Computed values

[r2SCAN] SmOs4B4 (P4_2/n): permittivity at 633 nm (ε1) = 15, permittivity at 633 nm (ε2) = 18
[r2SCAN+rVV10] La4SiSbSe2 (P2/m): permittivity at 633 nm (ε1) = 6.0, permittivity at 633 nm (ε2) = 6.5
[r2SCAN+rVV10] BaTiSe3 (Cmc2_1): permittivity at 633 nm (ε1) = 8.7, permittivity at 633 nm (ε2) = 9.3
[r2SCAN] Sr2Zn5Al (Cmcm): permittivity at 633 nm (ε1) = -11, permittivity at 633 nm (ε2) = 16
[r2SCAN] Sc3Pd2Si3 (Cmcm): permittivity at 633 nm (ε1) = 2.9, permittivity at 633 nm (ε2) = 18
[r2SCAN] Ca2Mg3Sn4 (Cmce): permittivity at 633 nm (ε1) = -0.97, permittivity at 633 nm (ε2) = 9.9
[r2SCAN] Sr3Ag4In4 (Immm): permittivity at 633 nm (ε1) = -3.8, permittivity at 633 nm (ε2) = 15
[r2SCAN] V4Ru5Zn (P4/mmm): permittivity at 633 nm (ε1) = 13, permittivity at 633 nm (ε2) = 42
[r2SCAN] Cu7Ag (Cmmm): permittivity at 633 nm (ε1) = -11, permittivity at 633 nm (ε2) = 7.7
[r2SCAN] CaY3Pt2 (Pmc2_1): permittivity at 633 nm (ε1) = -2.9, permittivity at 633 nm (ε2) = 18
[r2SCAN] WNiRhPt (I-4m2): permittivity at 633 nm (ε1) = 12, permittivity at 633 nm (ε2) = 37
[r2SCAN] NbVRh6 (P4/mmm): permittivity at 633 nm (ε1) = -3.0, permittivity at 633 nm (ε2) = 54